Calculated properties

- MgAl4S7 (magnesium aluminum sulfide) (Pmn21): r2SCAN n (E ∥ a) 2.061, refractive index for polarisation parallel to the b-axis 2.009, refractive index for polarisation parallel to the c-axis 1.995
- Ca3SiO (Imma), electrons: r2SCAN + SOC (remark: The undoped crystal's own electrons and holes change the coefficient by 10 μV/K or more up to 10¹⁸ per cm³ at 600 K and up to 10¹⁹ at 900 K, and the second set's often at heavier doping and lower temperature too. Those values, of which some even have their sign reversed, hang on the gap, and on giving electrons and holes the same relaxation time. r2SCAN usually makes a gap too narrow. HSE06 gives these bands a gap of 0.58 eV) thermopower at 300 K for a doping level of 1e+18 cm⁻³ -343 uV/K, thermopower at 300 K for a doping level of 1e+19 cm⁻³ -164 uV/K, thermopower at 300 K for a doping level of 1e+20 cm⁻³ -57 uV/K
- Ho3CuGeS7 (P63), at 600 K: r2SCAN frequency at which the normalised accumulated lattice thermal conductivity for 100 nm crystallites reaches 50% 39 1/cm, frequency at which the normalised accumulated lattice thermal conductivity for 100 nm crystallites reaches 90% 89 1/cm
- LaSc3(BO3)4 (C2/c): r2SCAN rms displacement of La along the a axis at 298 K 0.088 Å, La rms displacement from equilibrium along b, ⟨u_b²⟩^(1/2), at 298 K 0.085 Å, root-mean-square displacement of lanthanum along the c axis at 298 K 0.087 Å, rms displacement of Sc along the a axis at 298 K 0.071 Å, Sc rms displacement from equilibrium along b, ⟨u_b²⟩^(1/2), at 298 K 0.068 Å, root-mean-square displacement of scandium along the c axis at 298 K 0.072 Å